Computed values

## Ru2BaSb2 (space group I4/mmm, #139)
PBEsol+SOC results
N(E) within ~0.2 eV of EF: 0.387 states/eV per atom